DFT results

We ran ωB97M-V/SMD//B3LYP-D4 with 12 explicit outer waters on the [Al(CHO2)(H2O)5]2+ cation in aqueous media (octahedral, singlet, ligand bound by 1 carboxyl O; ligand, in any protonation state: formate) and found that its total charge on the outer waters from IAO population analysis is 0.73 e.
When the etch step CF4(g) → CF3 (on 1 Cu) + F (on 2 Cu) (CF4 breaking its C-F bond) on clean Cu(100) (1.01 nm² cell) is calculated with RPBE//r2SCAN+rVV10 (remark: not checked against measurements), the adsorption energy of the reactant in the initial state, negative when bound is 0.18 eV and the ΔE_rxn (separated reactants → product) is 0.63 eV.
When CH3N* dissociation to CH3* + N* on Ni-terminated δ-Ni2Si(100) (cell axes ordered b < a < c) is calculated with harmonic transition-state theory on rev-vdW-DF2 (remark: this method missed its lab check on barriers), the log10 of the forward rate coefficient in s⁻¹ at 200 °C is -1.1, the log10 of the forward rate coefficient in s⁻¹ at 300 °C is 1.4, the log10 of the forward rate coefficient in s⁻¹ at 400 °C is 3.2 and the common logarithm of the rate constant of the back reaction in s⁻¹ per site, at 300 °C and unit coverages is 4.0.
We ran HSE06 on a C substitutional on O (C_O) in monoclinic HfO2 (P2_1/c, No. 14) (on the O site with 4 Hf neighbours at a mean 2.20 Å, net spin 1 μB at charge -1 and 0 μB at charge -2) (remark: one charge is never the lowest (negative U); such barriers missed their lab check, and real ones can be far lower) and found that its classical thermal barrier for electron capture from the 1D configuration-coordinate model, starting charge state -1 is 0.81 eV and its Marcus-theory energy barrier to electron capture, initial charge -1 is 0.80 eV.
When the I2-type BSF on (0001) in InN (P6_3mc, No. 186) (with 10×10²⁰ free holes per cm³) is calculated with r2SCAN (remark: not checked against measurements), the fault energy per unit area is 81.7 mJ/m².
We ran DD-PBE0 on HSE06 geometries on the F-Zn pair (F_i–Zn_Si) in c-Si (charge 0, spin 1/2, about Cs symmetry, nucleus: Si with 4 Si at 2.35 to 2.36 Å, 6.09 Å from the atom with the most spin, mean of 2 alike) and found that its ∫(ρ↑ − ρ↓) dV over the atom's Voronoi cell is 0.025 electrons.
We ran r2SCAN on an O atom (neighbours Zn at 1.91 Å (which has 4 O), In at 2.06 Å (5 O), In at 2.10 Å (5 O); 2.82 Å from the defect) at interstitial H (charge -1; as H on metal; nearest metals Zn at 1.6 Å, In at 2.0 Å, Ga at 2.9 Å, Ga at 3.1 Å and In at 3.3 Å) in amorphous InGaZnO4 of low density (5.24 g/cm³) (remark: not checked against measurements; a learned potential made the glass; usually not the lowest form at this charge; without the cell's charged background, about 0.2 eV higher per unit of positive charge; with the core hole its sign may differ) and found that its initial-state contribution to the O 1s binding energy shift from the average over O atoms in the defect-free film is -1.29 eV and its defect-induced initial-state shift in the O 1s binding energy of the same atom is -1.19 eV.
When a neutral F atom interacting with a neutral V atom in vacuum (lowest electronic state found) is calculated with scalar-relativistic r2SCAN, the HOMO level at 1.5 Å separation is -3.68 eV.